compound  symmetry  case  functional  remark  result
Hf4Ti3N7  R-3m  +4.5% uniaxial strain along [0001], other dimensions held  r2SCAN  -  density of states within about 0.4 eV of the Fermi level 0.369 states/eV per atom; uniaxial stress, positive in tension 19.45 GPa
tantalum niobium carbide Ta2NbC3  P-6m2  -  r2SCAN  -  density of states within about 0.4 eV of the Fermi level 0.417 states/eV per atom
Al4GaP7N12  P3m1  -  PBEsol  -  density of states within about 0.4 eV of the Fermi level 0.171 states/eV per atom
PtNi6  R-3m  no spin  optB88-vdW  doubtful  density of states within about 0.4 eV of the Fermi level 2.095 states/eV per atom
rhenium tungsten titanium telluride Re2WTiTe8  Pm  at 0.5 GPa  PBE+D3(BJ)  -  density of states within about 0.4 eV of the Fermi level 0.447 states/eV per atom
manganese molybdenum nitride MnMoN2  P-6m2  (11-20) plane strained biaxially by +1%  PBEsol  -  density of states within about 0.4 eV of the Fermi level 0.466 states/eV per atom; largest spin moment on one atom 2.074 μB; energy relative to the unstrained cell 3.952 meV/atom; mean in-plane stress, positive in tension 6.734 GPa
aluminum hafnium zirconium carbide Al4HfZrC5  R3m  (0001) plane strained biaxially by +1.2%  rSCAN  -  density of states within about 0.4 eV of the Fermi level 0.140 states/eV per atom
Pb3P2As4I4  P3m1  on the lattice of Ba3P2As4I4  PBEsol  doubtful: the average over energy may be far from the value at the Fermi level itself, and can even change the other way  density of states within about 0.4 eV of the Fermi level 0.585 states/eV per atom
intermetallic AgCu11Al4  P-4m2  at 6 GPa  PBEsol+D3(BJ)  -  density of states within about 0.4 eV of the Fermi level 0.293 states/eV per atom
Ge3HfSn2S9  Cmmm  -  PBE  doubtful  density of states within about 0.4 eV of the Fermi level 0.331 states/eV per atom
tungsten rhenium oxide WReO6  P4/mmm  -  PBE  doubtful  density of states within about 0.4 eV of the Fermi level 0.166 states/eV per atom
Sb2Se8I  I422  -  PBE  -  density of states within about 0.4 eV of the Fermi level 0.419 states/eV per atom
NbWMo2S8  P-6m2  -  LDA  -  density of states within about 0.4 eV of the Fermi level 0.186 states/eV per atom
intermetallic Co3Pd  Imm2  magnetic moments reversed on every other (100) plane  PBEsol  -  density of states within about 0.4 eV of the Fermi level 1.847 states/eV per atom; largest spin moment on one atom 1.791 μB
AgAlSb4O12  P2/m  -  PBEsol  doubtful  density of states within about 0.4 eV of the Fermi level 0.063 states/eV per atom
copper titanium aluminum selenide CuTi4AlSe8  F-43m  -  PBE  -  density of states within about 0.4 eV of the Fermi level 0.599 states/eV per atom; spin polarisation near the Fermi level 37.49 %; largest spin moment on one atom 0.498 μB